Calculated properties

IrSb in P63/mmc (r2SCAN-relaxed structure) was studied in DFT-r2SCAN (remark: the lattice has imaginary phonons at 295 K in one or more functionals), where its ballistic conductance per area (across the (0001) plane) equals 0.807 ×10¹⁵ S/m², its ballistic conductance per area (across the (10-10) plane) equals 0.788 ×10¹⁵ S/m², its ballistic conductance per area (across the (11-20) plane) equals 0.762 ×10¹⁵ S/m² and its ballistic conductance per area (across the (10-11) plane) equals 0.764 ×10¹⁵ S/m².

Within r²SCAN+rVV10, the reaction O-H* + Hf(NEt2)4 → O-Hf(NEt2)3* + HNEt2 (first ligand exchange) on OH-terminated α-Al2O3(0001) with a bridging-OH coverage of 15.3 per nm² (cell cross-section 1.37 nm² parallel to the surface) is found to have a zero-point correction to the activation barrier (from the adsorbed state) of -0.10 eV, a zero-point correction to the transition-state energy (relative to the separated reactants) of -0.10 eV and a zero-point correction to the adsorption energy before reaction of 0.00 eV.

the gas-phase reaction Zr(NEt2)(OMe)3 → ZrH(OMe)3 + EtN=CHMe was studied in ωB97M(2)//PBE0-D3(BJ) (remark: not checked against measurements), where its reaction enthalpy at 298 K equals 169.7 kJ/mol.

wurtzite AlN with 4.17% Sr and 4.17% Hf on the cation sublattice (stress-free, Al44Sr2Hf2N48 SQS supercell, one configuration, monodomain) was studied in DFT (LDA) (remark: the same calculation in r2SCAN+rVV10 missed its lab check), where its piezoelectric constant d33 equals 8.3 pm/V, its piezoelectric constant d31 equals -3.3 pm/V, its piezoelectric constant d15 equals -3.9 pm/V and its piezoelectric constant d33,f of a clamped film (along c) equals 5.80 pm/V.

Ge on N's site in β-Si3N4 in P63/m (on the N site with 3 Si neighbours at a mean 1.73 Å, net spin 0 μB at charge +1 and 1 μB at charge 0) was studied in DFT-r2SCAN (remark: one charge is never the lowest (negative U)), where its mass-weighted displacement ΔQ between the charge states (+1/0) equals 3.69 amu^½ Å and its largest displacement of an atom between the charge states (+1/0) equals 0.39 Å.

Within rev-vdW-DF2, the elementary step CHNH2* → NH2* + CH* on HfN(100) with mixed Hf/N termination (remark: not checked against measurements; the program warned about an electronic state) is found to have a reaction energy (each species adsorbed separately) of -0.60 eV.

Within PBEsol + dilute-defect thermodynamics, interstitial Os in OsSi in Pm-3m (Os-Os dumbbell on Os's site, oriented about ⟨01-1⟩) (remark: not checked against measurements; uses lower magnetic states in which it wasn't relaxed) is found to have an effective (Arrhenius) formation energy at 300 °C (stoichiometric crystal) of 8.60 eV, an effective (Arrhenius) formation energy at 300 °C (0.2 at.% excess Os) of 7.41 eV and an effective (Arrhenius) formation energy at 300 °C (0.2 at.% excess Si) of 9.79 eV.

subsurface interstitial O under the Co/Si-terminated CoSi(100) surface (1.3 O atoms/nm², most stable site up to 2.15 Å deep) was studied in rev-vdW-DF2, where its vibrational frequency of O in the fixed host (lowest of three modes) equals 483 cm⁻¹, its vibrational frequency of O in the fixed host (middle of three modes) equals 531 cm⁻¹ and its vibrational frequency of O in the fixed host (highest of three modes) equals 555 cm⁻¹.

Within RPBE, an unsaturated As bond with As, Ga and In back-bonds, one each, near the interface of Al2O3 on As-terminated In0.5Ga0.5As(001) (1.4 Å into the In0.5Ga0.5As from interface 2, the lower As-terminated (001) face of In0.5Ga0.5As against Al2O3, total charge 0, reaction: among the atoms of As• + HCl, a step that breaks As-H and forms As-H) (remark: one path at one site in one model; a more direct path may be much lower; not checked against measurements) is found to have a forward barrier of 1.30 eV and a reverse barrier of 1.44 eV.

aqueous-phase Si-N cleavage by HF + H3PO4 in Si(NH2)3-NHSiH3 (SiN cluster model) (1 M pre-complexed etchant, +3 explicit H2O, associative route) was studied in PBE0-D3(BJ)/SMD//B3LYP-D4 (remark: this method missed its lab check; the vibrations don't confirm a saddle), where its Gibbs energy of the first transition state relative to the separated reactants (Si-F forms, 25 °C) equals 3.6 kJ/mol.

orthorhombic antipolar ZrO2 (space group No. 61, Pbca) containing yttrium on 6.25% and tantalum on 6.25% of its cation sites (fully relaxed Zr28Y2Ta2O64 supercell, one special quasi-random structure) was studied in r²SCAN+rVV10 (remark: not checked against measurements), where its shortest edge of the pseudocubic cell equals 5.040 Å, its middle edge of the pseudocubic cell equals 5.091 Å and its longest edge of the pseudocubic cell equals 5.261 Å.

Within PBE0-D3(BJ)//ωB97X-D3(BJ), gaseous FCN (name: cyanogen fluoride) is found to have a vertical ionization energy of 13.43 eV and an adiabatic ionization energy of 13.05 eV.

the gas-phase reaction GaH2(NEt2) → GaH3 + EtN=CHMe was studied in transition-state theory on ωB97M-V//PBE0-D3(BJ) (remark: not checked against measurements), where its log10 of the high-pressure rate constant in s⁻¹ (200 °C) equals -2.6, its log10 of the high-pressure rate constant in s⁻¹ (300 °C) equals 0.2 and its log10 of the high-pressure rate constant in s⁻¹ (400 °C) equals 2.2.

Within r²SCAN-D4//ωB97X-D3(BJ), gaseous Re(O)Me (name: methyloxorhenium) is found to have a vertical ionization energy of 8.22 eV.

Within HSE06 on r²SCAN+rVV10 geometries, a free-standing (100) film of 4 cation layers cut from non-polar orthorhombic (Pbcn) HfO2 (indexed on a 4.9 × 5.7 × 5.2 Å cell, bare) (remark: not checked against measurements) is found to have a surface energy (mean of both faces) of 1.94 J/m², an energy relative to the bulk monoclinic (P21/c) phase of 963.9 meV per cation, an energy of the crystal that it was cut from relative to the bulk monoclinic (P21/c) phase of 65.5 meV per cation and a magnitude of the difference between its faces' vacuum levels of 0.00 eV.

An S atom (bonded to C, and to Si of the surface) of intact adsorbed COS on bare Si(100), with buckled dimers (p(2×2)) (coverage 0.85 per nm²) was studied in PBEsol ΔSCF on r²SCAN+rVV10 geometries (remark: not checked against measurements; partly dissociated, with a bond stretched by over 18%), where its core-level S 2p3/2 binding-energy shift (relative to S bonded to C in gaseous COS) equals -3.89 eV.

the Σ37 (610)[001] symmetric tilt grain boundary in diamond-cubic Ge was studied in DFT-r2SCAN (remark: may depend on the cell's size), where its radius of the largest interstitial hole, to the nearest nucleus equals 2.78 Å.

Within transition-state theory on PBE0-D3(BJ), the gas-phase reaction ZrCl3(NHtBu) → ZrCl3(NH2) + Me2C=CH2 (remark: not checked against measurements) is found to have a log10 of the high-pressure rate constant in s⁻¹ (200 °C) of -13.9, a log10 of the high-pressure rate constant in s⁻¹ (300 °C) of -9.0 and a log10 of the high-pressure rate constant in s⁻¹ (400 °C) of -5.4.

Within CCSD(T)//ωB97X-D3(BJ), the ionizing collision of an electron with a free OCH2CF3 molecule producing CF3CH2 + O⁺ + 2e (parent molecule: 2,2,2-trifluoroethoxyl radical) (remark: not checked against measurements) is found to have a thermochemical threshold energy at 0 K of 17.31 eV.

Within DD-RSH-CAM, a cerium dopant on a titanium site in anatase (titania) (remark: less sure for a partly filled d or f shell; the carriers may be the host's own; a charge may not be stable; not checked against measurements) is found to have a transition level above valence band (+4/+3) of 0.55 eV, a transition level below conduction band (+4/+3) of 4.11 eV, a transition level above valence band (+3/+2) of 1.29 eV, a transition level below conduction band (+3/+2) of 3.37 eV, a transition level above valence band (+2/0) of 1.60 eV and a transition level below conduction band (+2/0) of 3.06 eV.

Within B2GP-PLYP-D3(BJ)//ωB97X-D3(BJ), the gas-phase dissociative ionization e⁻ + BH3(NHMe2) → BH3 + HNMe2⁺ + 2 e⁻ (remark: not checked against measurements) is found to have a thermochemical threshold energy at 0 K of 9.62 eV.

Within B3LYP-D4/C-PCM, the first transition state in the aqueous cleavage of the Si-O bond of Si(OSiH3)(OH)2-OH (a cluster model of SiO2) by F⁻ (3 further explicit waters, etchant at 1 mol/L, associative path; at this point: Si-F forms) is found to have a Si-O distance (bond to the leaving group) of 1.652 Å, a magnitude of the imaginary frequency of 179 cm-1, a Si-F distance (forming bond) of 2.234 Å and an angle between the forming bond and the bond to the leaving group of 85 degrees.

The initial uptake of MoCl5 after the inhibitor ethanol (100 Pa; a full layer wherever it stays) on adsorbate-free Mo(110) paired with beta-Si3N4(0001) having 6.0 OH and 6.0 NH per square nanometre (precursor supplied at 10 Pa) was studied in transition-state theory on optB88-vdW//r²SCAN+rVV10 (no better than guessing on published processes) (remark: r2SCAN+rVV10 missed its lab check on sticking probabilities; first steps on ideal surfaces, not a film's selectivity; the slab has a lower form; this approach missed its lab check on selectivity; uptake on Mo(110) is rough; uptake on hydroxylated Si3N4 may be too high), where its log10 of the uptake rate on Mo(110) over that on hydroxylated Si3N4 (400 °C) equals 4.2 and its log10 of the uptake rate on Mo(110) over that on hydroxylated Si3N4 (550 °C) equals 4.2.

lone titanium atom on a free-standing one-layer 1H-MoTe2 membrane with one vacant Te column (two Te atoms missing) (adsorption geometry, 61-atom sheet under periodic boundary conditions) was studied in r²SCAN+rVV10, where its highest filled level relative to the vacuum (on the atom's side) equals -4.76 eV and its lowest empty level relative to the vacuum (on the atom's side) equals -3.88 eV.